formula, symmetry, case, method, E_form [eV]
CsOs2O6, #141, "neutral Cs-site vacancy (V_Cs), 36-atom simulation cell, with respect to the elemental phases", DFT-PBE, 3.5